DFT results

r²SCAN on HSE06 geometries run on wurtzite AlN (P6₃mc), O interstitial, charge -1, spin 1/2, about Cs symmetry, nucleus: Al with 4 N at 1.77 to 1.91 Å, 1.77 Å from the atom with the most spin (remark: this charge is never the stable one; the sign means little, as η is near 1) finished: ²⁷Al nuclear quadrupole coupling constant (NQCC) = 8.33 MHz
HSE06 run on sapphire (Al₂O₃), Al-site C adjacent to O-site N, charge +1, spin 1/2, about C1 symmetry, nucleus: Al with 5 O at 1.84 to 1.97 Å and 1 N at 2.05 Å, 2.05 Å from the atom with the most spin (remark: this charge is never the stable one) finished: ²⁷Al nuclear quadrupole coupling constant (NQCC) = 4.21 MHz, quadrupole asymmetry parameter = 0.68, N↑ − N↓ in the atom's Voronoi cell = 0.001 electrons, s-orbital spin population in the atom's PAW sphere = -0.001 electrons, p-projected spin magnetization within the atom's PAW sphere = -0.001 electrons, integrated d spin density inside the atomic PAW sphere = 0.001 electrons